First-principles data

crystal  symmetry  system  theory  electrons' deformation potential [eV]
B2O3  Pbcn  temperature: 300, bands: hse06, carriers: electrons, doping: 19  strained cells' levels (r2SCAN, without spin-orbit coupling)  10.0
Ag3Au3Ge10P12  C2  -  strained cells' levels (r2SCAN, without spin-orbit coupling)  1.9
pyrite-type PtP2  -  temperature: 600, bands: hse06, carriers: electrons, doping: 21  strained cells' levels (r2SCAN, without spin-orbit coupling)  4.4
Nb2SiTe4  P21/c  temperature: 600, bands: hse06, carriers: electrons, doping: 19  strained cells' levels (r2SCAN, without spin-orbit coupling)  1.1